With r²SCAN on HSE06 geometries, we obtain for a Be–Si defect pair (Be(B)–Si(B)) in h-boron nitride (at the measured lattice, charge -1, spin 1/2, about C1 symmetry, nucleus: B with 3 N at 1.40 to 1.47 Å, 2.54 Å from the atom with the most spin) (remark: this charge is never the stable one) a ¹¹B nuclear quadrupole coupling eQV_zz/h of 3.79 MHz and a site spin magnetisation (Voronoi-cell integration) of 0.011 electrons.